With MEAM (force field), we obtain for face-centered cubic platinum (uniaxial [111] strain of +2%) a strain energy of 3.771 meV per atom and a uniaxial stress (+ tensile, − compressive) of 3.950 GPa.
Calculations on Al2BP2As (space group P3m1) (-1.5% (10-10) biaxial strain, out-of-plane dimension fixed) with PBEsol yield a strain energy of 6.501 meV per atom and a mean in-plane stress σ_∥ (positive = tensile) of -3.891 GPa.
With GFN1-xTB (tight binding), we obtain for Al4PAs2Sb (space group I-42m) (+2% uniaxial strain along [100]) a strain energy of 1.465 meV per atom and a uniaxial stress (+ tensile, − compressive) of 1.087 GPa.
Calculations on gallium aluminum nitride (GaAl3N4) (space group R3m) (-2% isotropic strain within the (0001) plane) with BEEF-vdW yield a strain energy of 13.46 meV per atom and a mean in-plane stress σ_∥ (positive = tensile) of -10.02 GPa.
With PET-OMat-S+D3(BJ) (machine-learned potential), we obtain for Y2H2SeS3 (space group Pm) (-1.5% uniaxial strain along [010]) a strain energy of 1.073 meV per atom and a uniaxial stress (+ tensile, − compressive) of -1.094 GPa.
Calculations on intermetallic Nb3CuAu2Zn6 (space group Cmmm) (uniaxial [010] strain of -3.6%) with r²SCAN (remark: doubtful) yield a strain energy of 4.966 meV per atom.
Calculations on CdI2-type hafnium disulphide (uniaxial [11-20] strain of +0.75%) with rev-vdW-DF2 yield a strain energy of 0.469 meV per atom and a uniaxial stress (+ tensile, − compressive) of 0.994 GPa.
Calculations on SnGe3Si6 (space group R3m) (+2.4% biaxial strain in the (0001) plane) with GFN1-xTB (tight binding) yield a strain energy of 11.29 meV per atom and a mean in-plane stress σ_∥ (positive = tensile) of 3.068 GPa.